Y-doped monoclinic Hf0.5Zr0.5O2 (P21/c) with Y on 6.25% of cation sites and charge-compensating vacancies on 1.56% of O sites, in-plane cell vectors of the polar phase's (001) plane scaled by +1% biaxial strain, own orientation of lowest energy, one special quasi-random Hf15Zr15Y2O63 cell by PBEsol (remark: not checked against measurements) => pseudocubic lattice parameter, shortest axis 5.100 Å, intermediate pseudocubic lattice constant 5.264 Å, length of the longest pseudocubic cell edge 5.306 Å
a-HfO2 slab with 6.7 surface OH per nm², inhibitor layer of isopropanol (bound by iPrOH + OH* → C3H7O* + H2O), 1.19 nm² supercell by ωB97M-V//r2SCAN+rVV10 (remark: r2SCAN+rVV10 missed its lab check on layers' densities and losses; one patch of a glass that a learned potential made) => stepwise reaction energy per added molecule for a coverage increase from 0 to 0.8 molecules/nm² -0.23 eV, stepwise reaction energy per added molecule for a coverage increase from 0.8 to 1.7 molecules/nm² -0.28 eV, stepwise reaction energy per added molecule for a coverage increase from 1.7 to 2.5 molecules/nm² -0.25 eV, stepwise reaction energy per added molecule for a coverage increase from 2.5 to 3.3 molecules/nm² 0.01 eV, stepwise reaction energy per added molecule for a coverage increase from 3.3 to 4.2 molecules/nm² -0.15 eV